Simulation summary

When lead iodide (P4/nmm, No. 129) is calculated with r2SCAN+rVV10, the E_f is -0.59 eV/atom. Experimentally, PbI2 (P-3m1) has a formation enthalpy of -175 kJ/mol (298 K).
When the Pt3B12S8(10-11) surface (R-3m, No. 166) is calculated with DFT (r2SCAN), the surface formation energy is 0.78 J/m2.
When the (100) surface of BiRhTe (P21/c) is calculated with r2SCAN+rVV10, the surface formation energy is 0.72 J/m2.
When CaYSi2 (Pmma, No. 51) is calculated with DFT (r2SCAN), the volume is 22.6 Å3/atom.
When the (110) surface of AcB2P2O2N5 (Pmn21) is calculated with DFT (r2SCAN), the surface formation energy is 1.35 J/m2.
When helium at an interstitial site in Ti5Nb5Ge6 (Cm, No. 8) is calculated with DFT (r2SCAN), the binding energy E_b of one inserted He atom is -3.16 eV, the effective volume of one added helium atom is 4.6 Å3 and the M_tot(host cell + one He atom) − M_tot(host cell) is 0.00 μ_B.
When 4H-SiC:Al ([Al] = 10^18.3 cm⁻³, growth temperature 1700 °C, anion share 1) is calculated with HSE06 with charged-cell correction, the acceptor transition level relative to the VBM is 0.213 eV.
We ran RPBE on platinum on the (111) face of iridium (temperature 170 °C, pressure 10000 Pa) and found that its energy of the most favorable exchange with the second layer is 0.62 eV, its O + H activation energy E_a is 0.84 eV and its E_act for OH + H is 0.28 eV.